Formula & Symmetry & System & Functional & Remark & Result \\
\hline
freestanding ZrO2 membrane with (001) faces and 6 cation layers, derived from the antipolar orthorhombic Pbca polymorph & - & 2 adsorbed HF per face per 53 Å² surface unit cell, indices based on a 10.1 × 5.3 × 5.1 Å unit cell & r2SCAN on r2SCAN+rVV10 geometries & not checked against measurements; the bare film is only metastable & adsorption energy per HF relative to the bare film (negative if favorable) -2.757 eV \\
Ru2Al3 & I4/mmm & C trapped at a vacancy of Ru, C next to 4 Ru and 1 Al, one Al atom moved from its own site to a site of Ru, including the vacancy's formation, C taken from CH4 with release of H2, removed Ru referred to the pure element & RPBE on rescaled r2SCAN geometries & not checked against measurements & dissolution energy neglecting zero-point vibrations 5.00 eV; ΔE_sol (with r2SCAN ZPE correction) 4.45 eV \\
Mg-doped Ge (Fd-3m, 3.12 at.% substitutional Mg, 1.4×10²¹ cm⁻³) & - & periodic charge-neutral doping, pristine r2SCAN lattice constants, SOC not included, using the L-valley conduction band edge & LAK on r2SCAN geometries & not checked against measurements & hole Fermi energy E_v − E_F of the undoped host at equal hole density in the rigid-band approximation 0.717 eV; DOS(E_F) of the pristine host under equivalent rigid-band hole doping 7e+21 per eV per cm³ \\
Si on Hf's site in a stack of monoclinic HfO2(001) between TaC(001) electrodes & - & 3.2 Å from the electrode's outer plane at interface 1, in the monoclinic HfO2, at a site bonded to 1 C + 5 O, 7.5×10¹³ per cm² & LAK & one site in one model; the defect moves or rebonds away from this site; includes another atom's leaving its site; includes a wider rearrangement of the stack; another form of the defect shifts it differently; only its sign was checked against measurements & ΔSBH for electrons (positive = increase in effective work function) 0.74 eV \\
alpha-Al2O3 & - & Ga-vacancy pair (Ga_Al–V_Al), charge -1, spin 1, about C1 symmetry, nucleus: Al with 6 O at 1.89 to 1.94 Å, part of the defect, 3.74 Å from the atom with the most spin & r2SCAN on HSE06 geometries & - & ²⁷Al nuclear quadrupole coupling constant (NQCC) 3.60 MHz; ∫(ρ↑ − ρ↓) dV over the atom's Voronoi cell 0.000 electrons \\
F-43m InSb host with bismuth incorporated at 3.12% of the antimony lattice positions (4.5×10²⁰ cm⁻³) & - & periodically arranged neutral impurities, cell dimensions from r2SCAN+rVV10 for the undoped crystal, no spin-orbit interaction & r2SCAN & not checked against measurements & number of delocalized host-band carriers per dopant atom 0.00 \\
VSi2 & P6_222 & Br hopping between interstitial positions, kick-out configuration with Br in place of Si at the energy minimum, transport in the fastest direction, lying within the (001) plane & r2SCAN+rVV10 + harmonic transition-state theory on rescaled r2SCAN geometries and vibrations & not checked against measurements; the lowest interstitial has a host atom off its site, which may take a high barrier to reach; in the undisturbed crystal it would dissolve less, bind to vacancies much more strongly and perhaps move faster; the small cell strains the saddle, raising its energy; most of the impurity would be trapped at vacancies, so a measured diffusivity would be lower & log₁₀[D(100 °C)/(m² s⁻¹)] -31.2; log₁₀[D(400 °C)/(m² s⁻¹)] -20.6; log₁₀[D(800 °C)/(m² s⁻¹)] -15.7; Arrhenius activation energy E_a of diffusion at 400 °C 1.75 eV; log10 of the diffusion pre-exponential factor D_0 (m²/s) at 400 °C -7.5 \\
CH2NH adsorbed on the Al/Cu-terminated (101) surface of θ-CuAl2 & - & - & rev-vdW-DF2 & - & zero-point energy change on adsorption (ΔZPE) 0.07 eV; net atoms-in-molecules (AIM) charge of the adsorbate -1.35 e; ΔΦ (after minus before adsorption) at one adsorbate per 1.41 nm² -0.21 eV; highest harmonic wavenumber of the adsorbate 3335 cm^-1 \\
amorphous InGaZnO_x (In/Ga/Zn molar ratio 1/3/2) & - & O atom (bonded to 2 Ga and 1 Zn; 3.26 Å from the defect) at interstitial H (charge -1; as H on metal; nearest metals Zn at 1.7 Å, Zn at 1.7 Å, Ga at 2.6 Å, Ga at 3.0 Å and Zn at 3.6 Å) & r2SCAN & not checked against measurements; a learned potential made the glass; usually not the lowest form at this charge; without the cell's charged background, about 0.2 eV higher per unit of positive charge; with the core hole its sign may differ & O 1s binding energy shift in the initial-state approximation, relative to the O mean in the pristine film -0.01 eV; change in the atom's initial-state O 1s binding energy on introducing the defect -0.03 eV \\
InAs & F-43m & strained along the (110) plane normal, no lateral cell relaxation & RPBE & - & true stress at 18% elongation 8.06 GPa; true stress at 21% elongation 8.34 GPa; true stress at 24% elongation 8.40 GPa; true stress at 27% elongation 8.28 GPa; true stress at 30% elongation 8.00 GPa \\
TaN & Fm-3m & free-standing [100] nanowire (d = 0.43 nm), 6 atoms per unit cell, composition Ta3N3, T = 300 K, transport along the wire axis & PBEsol on rescaled r2SCAN geometries & not checked against measurements & ballistic conductance at -0.2 eV relative to the Fermi level 2.98 G₀; ballistic conductance at -0.1 eV relative to the Fermi level 2.98 G₀; ballistic conductance at +0.1 eV relative to the Fermi level 2.02 G₀; ballistic conductance at +0.2 eV relative to the Fermi level 2.00 G₀ \\
amorphous In-Ga-Zn oxide (In:Ga:Zn = 5:1:3) & - & O atom (bonded to 3 In and 1 Zn; 2.48 Å from the defect) at interstitial H (charge +1; as a hydroxyl; nearest metals Zn at 2.6 Å, In at 2.6 Å, In at 2.7 Å, In at 2.7 Å and In at 2.8 Å) & r2SCAN & not checked against measurements; a learned potential made the glass; without the cell's charged background, about 0.2 eV higher per unit of positive charge; with the core hole its sign may differ & O 1s binding energy shift in the initial-state approximation, relative to the O mean in the pristine film -0.05 eV; change in the atom's initial-state O 1s binding energy on introducing the defect 0.03 eV \\
amorphous-phase HfAl2O5 & - & one H2 molecule & transition-state theory on r2SCAN on r2SCAN+rVV10 geometries & not checked against measurements; a learned potential made the glass; for the intact gas, which may also react with the glass; may be too low, as a cell with no path isn't counted; uncertain by an order of magnitude or more; a real film may be far more permeable; in some cells one of the path's saddles is unconfirmed, so the barrier may be too low & log10 permeability in mol/(m s Pa) at 25 °C (dilute-gas limit, median of 4 cells) -45.5; log10 permeability in mol/(m s Pa) at 200 °C (dilute-gas limit, median of 4 cells) -33.7; log10 permeability in mol/(m s Pa) at 400 °C (dilute-gas limit, median of 4 cells) -27.7 \\
AlN & - & Be-Ge pair (Be_Al–Ge_Al), energetically preferred configuration in each charge state & HSE06 & not checked against measurements & ΔV_rel (q = +1, E_F = E_V) -1.4 Å^3; V_rel (q = +1, E_F = CBM) 5.6 Å^3; biaxial strain coefficient of the formation energy ((001) plane, tensile strain positive) in charge state +1, Fermi energy at the valence-band maximum 170 meV/%; lowest slope of formation energy vs. tensile strain among defect orientations, uniaxial stress along [100], charge +1, Fermi level at the valence band maximum 58 meV/%; max ∂E_form/∂ε for [100] uniaxial stress, tension positive, maximum taken over orientations, charge state q = +1, ε_F = VBM 64 meV/% \\
OH-terminated m-HfO2(001) (7.6 bridging OH nm⁻²) & - & Hf atom (in C3H8HfN; bonded to N, and to 4 O of the surface) of the adsorbed product of the step O-H* + (O)2Hf(NEtMe)2* → (O)3Hf(NEtMe)* + HNEtMe (earlier: Hf(NEtMe)4 binds at O-H and loses NEtMe as HNEtMe, then the grafted group loses NEtMe as HNEtMe to another O-H), adsorption density 0.95 nm⁻² & HSE06 ΔSCF on r2SCAN+rVV10 geometries & not checked against measurements; the product may have lower forms; less sure for a transition metal in a compound & chemical shift of the Hf 4f7/2 binding energy relative to hafnium bonded to 4 nitrogen atoms in gaseous tetrakis(ethylmethylamido)hafnium 0.86 eV \\
the reaction Ir(MeCp)(chd)* + O* → Ir(cyclo[C(CH2)CHCHCHCH])(chd)* + OH* on Ir(211) precovered with 7.7 O per nm² & - & 1.82 nm² cell, chd: 1,3-cyclohexadiene & harmonic transition-state theory on optB88-vdW//rev-vdW-DF2 & the same calculation in rev-vdW-DF2 missed its lab check on clean surfaces' barriers; an adsorbate's ring lies on the surface, and has nearly left its metal; an adsorbed state may be short-lived; the barrier may be too low, as DFT didn't follow the whole path; may be too fast, as any rise to the separated fragments isn't counted & log10 of the forward rate coefficient in s⁻¹ per surface site at 200 °C, for unit coverages of the reactants 5.4; log10 of the forward rate coefficient in s⁻¹ per surface site at 300 °C, for unit coverages of the reactants 6.6; log10 of the forward rate coefficient in s⁻¹ per surface site at 400 °C, for unit coverages of the reactants 7.4 \\